DFT results

1. Ga₂Ag₂Te₃Se [C2, monoclinic], (111̄) surface, terminated by GaTe over AgTe, from the bulk band edges: r²SCAN+rVV10 electron affinity χ 4.48 eV
2. monoclinic gallia, Zn substituting for Ga neighboring Zn substituting for Ga: r²SCAN lowest obtained energy ΔE_min at 4.34 Å defect spacing and charge -2, measured from the closest-pair configuration -0.06 eV
3. lithium beryllium nitride LiBeN [P2₁/c, monoclinic], Co substituting for Li, growth conditions most conducive to defect formation: r²SCAN with HSE06 band edges formation energy for EF in the middle of the band gap 1.74 eV
4. indium telluride In₂Te [Cmcm, orthorhombic], neutral vacancy on the Te sublattice, in the tellurium-rich limit: r²SCAN+rVV10 unrelaxed formation energy E_f 2.00 eV
5. hafnium zirconate [Pc, monoclinic], La substituting for Zr neighboring Sr substituting for Hf, alloy in an ordered configuration: r²SCAN (remark: the host may rearrange around La_Zr–Sr_Hf(+1)) donor level (0/+) above Ev 0.01 eV
6. niobium(IV) oxide [P2₁/c, monoclinic], (101̄) surface, terminated by O over O and Nb: r²SCAN outward relaxation of surface O atoms relative to the slab center -0.03 Å
7. In2Te3 [C2/m]: HSE calculated Eg (1L) 1.34 eV
8. Ti₃Ga₂Al intermetallic [Cmmm, orthorhombic], (001) surface, terminated by Ga₂Al over 3 Ti: r²SCAN workfunction 4.15 eV